First-principles data

Within PBEsol, a 2D sheet of Ge2S3Te (biaxially strained in plane by -0.8%) (remark: doubtful) is found to have a WF of 5.16 eV.

A 2D sheet of GeSeTe was studied in HSE06 (remark: doubtful), where its WF equals 5.44 eV.

Within LDA, a 2D sheet of TaMoS2Se2 (remark: doubtful) is found to have a WF of 6.09 eV.

Within r²SCAN+rVV10, a 2D sheet of HfZrS2Te2 (+1.5% in-plane uniaxial strain perpendicular to the shortest lattice vector) (remark: doubtful) is found to have a WF of 5.06 eV.

A sheet of HfTaS2Se2 (+1.2% biaxial strain in its plane) was studied in r2SCAN, where its WF equals 5.04 eV.

A sheet of Sn2SeTe (on the lattice of Ge2SeTe) was studied in rMS-RPBEl, where its WF equals 3.10 eV.

A 2D sheet of ZrSiTe (uniaxial ε = +1% along the shortest lattice translation) was studied in r2SCAN (remark: doubtful), where its WF equals 4.87 eV.

Within LDA, a 2D sheet of GeSc2Se4 (remark: doubtful) is found to have a WF of 5.39 eV.

Within TASK, a 2D sheet of WReSeS3 (uniaxial ε = -1% along the shortest lattice translation) (remark: doubtful) is found to have a WF of 4.09 eV.

A 2D sheet of TiSn3Se8 (+0.75% in-plane uniaxial strain perpendicular to the shortest lattice vector) was studied in PBEsol, where its WF equals 5.72 eV.

A 2D sheet of HfZrTaS6 (biaxially strained in plane by +1.2%) was studied in LDA, where its WF equals 5.50 eV.

A sheet of AgF was studied in LDA, where its WF equals 7.92 eV.

A 2D sheet of PdNb2Te6 was studied in r²SCAN+rVV10, where its WF equals 4.87 eV.

Within r2SCAN, a 2D sheet of Hf3TiTe8 (remark: doubtful) is found to have a WF of 4.86 eV.

A sheet of WMo2ReS8 (+1% uniaxial strain along a shortest lattice vector) was studied in LDA, where its WF equals 4.38 eV.

A 2D sheet of SnGeBi4Se8 (biaxially strained in plane by +1%) was studied in rev-vdW-DF2 (remark: doubtful), where its WF equals 5.85 eV.

A sheet of Re2S2SeTe was studied in r²SCAN+rVV10 (remark: doubtful), where its WF equals 4.80 eV.

Within r²SCAN+rVV10, a 2D sheet of PdNb2S6 is found to have a WF of 5.77 eV.

Within PBEsol, a 2D sheet of VOCl (biaxially strained in plane by +1.2%) is found to have a WF of 5.34 eV.

A 2D sheet of TaSSe was studied in r²SCAN+rVV10 (remark: doubtful), where its WF equals 5.87 eV.

A 2D sheet of InC12 (using the LiC12 cell parameters) was studied in r²SCAN+rVV10 (remark: doubtful), where its WF equals 3.60 eV.

A 2D sheet of Nb2S3Te (+1.6% uniaxial strain along the shortest lattice vector, other dimensions fixed) was studied in HSE06 (remark: doubtful), where its WF equals 6.04 eV.

A 2D sheet of NbWTe4 (+2% in-plane uniaxial strain perpendicular to the shortest lattice vector) was studied in WC, where its WF equals 5.04 eV.

A 2D sheet of ZnIn2Se4 (using the ZnIn2S4 cell parameters) was studied in HSE06+D3(BJ) (remark: doubtful: this k-mesh is coarse for a metal), where its WF equals 6.28 eV.

Within PBEsol, a sheet of ZrSnSSe3 (+2% uniaxial strain in its plane, at right angles to a shortest lattice vector) (remark: doubtful) is found to have a WF of 5.86 eV.

A 2D sheet of Ta3TeSeS4 was studied in rSCAN (remark: doubtful), where its WF equals 4.73 eV.

A sheet of TiCl3 (+2% uniaxial strain along a shortest lattice vector) was studied in WC, where its WF equals 5.07 eV.

Within HSE06, a 2D sheet of GeGa2Se4 (remark: doubtful: this k-mesh is coarse for a metal) is found to have a WF of 5.25 eV.

Within LDA, a 2D sheet of TiSSe (remark: doubtful) is found to have a WF of 5.60 eV.

A sheet of TaPtSe2Te2 was studied in optB86b-vdW (remark: doubtful), where its WF equals 4.49 eV.

Within MS2, a 2D sheet of TaS2 is found to have a WF of 5.15 eV.